Computed values

A Zn atom (bonded to 4 O; 3.32 Å from the defect) at interstitial H (charge -1; as a hydroxyl; nearest metals Zn at 2.6 Å, In at 2.7 Å, In at 2.7 Å, In at 2.7 Å and In at 2.9 Å) in amorphous phase of InGaZnO4 (270 K/ps quench) was studied in r2SCAN (remark: such values missed their lab check; a learned potential made the glass; it may ionize in a larger cell; metals trap two of the electrons, and in HSE06 such forms are almost never as stable as charge +1), where its C_Q(⁶⁷Zn) equals -22.5 MHz and its electric-field-gradient (EFG) asymmetry η equals 0.38.